{"compound": "3-layer InSe with AbbA BccB CaaC stacking", "system": "sites lettered from the bottom, anions in capitals, in an applied vertical field D/ε0, positive upward, atoms held fixed, steps are vacuum above minus below, without the applied field's own drop", "method": "DFT (LDA)", "remark": "not checked against measurements", "electrostatic potential jump at a displacement field of 2 V/nm [mV]": 4357.0}
{"compound": "antiparallel WS2-on-MoS2 heterobilayer with AbA CbC stacking", "system": "sites lettered from the bottom, anions in capitals, strained to a common lattice, in an applied vertical field D/ε0, positive upward, atoms held fixed, steps are vacuum above minus below, without the applied field's own drop", "method": "r2SCAN+rVV10", "remark": "not checked against measurements", "electrostatic potential jump at a displacement field of 2 V/nm [mV]": 2070.2}
{"compound": "few-layer WS2 (N = 3) in the AbA CaC AbA configuration", "system": "sites lettered from the bottom, anions in capitals, in an applied vertical field D/ε0, positive upward, atoms held fixed, steps are vacuum above minus below, without the applied field's own drop", "method": "DFT (LDA)", "remark": "not checked against measurements", "electrostatic potential jump at a displacement field of 2 V/nm [mV]": 3106.2}
{"compound": "AcBbA BcCaB-stacked bilayer In2S3 (α-In2Se3 structure) with the tetrahedral sides facing each other", "system": "sites lettered from the bottom, anions in capitals, in an applied vertical field D/ε0, positive upward, atoms held fixed, steps are vacuum above minus below, without the applied field's own drop", "method": "r2SCAN+rVV10", "remark": "not checked against measurements", "electrostatic potential jump at a displacement field of 2 V/nm [mV]": 3094.6}